Computed values

HSE run on Mg3ZnTe4 (P-43m) (remark: doubtful: it includes the strain energy of another functional's geometry) finished: energy of mixing from ZnTe and MgTe in the F-43m structure = 8.468 meV/atom
HSE run on MgZnTe₂ (P4̄m2, No. 115) (remark: doubtful: it includes the strain energy of another functional's geometry) finished: energy of mixing from ZnTe and MgTe in the F-43m structure = 12.05 meV/atom